Simulation summary

We ran DFT (r2SCAN) on Ca3ScRhO6 in R-3c (at 300 K) and found that its cubic forces at classical thermal displacements percent of harmonic is 14, its four phonon percent of heat carrying phonons scattering is 11 and its tunnelling percent of conductivity is 15.